Compound	Space group	Theory	Result
northupite (Na3Mg(CO3)2Cl)	-	r2SCAN	calculated band gap 4.9 eV
TiPN3	Pmc21	r2SCAN	electronic permittivity 6.97; lowest optical vibration at Γ 115 cm⁻¹; highest vibration at Γ, with the longitudinal shift 1186 cm⁻¹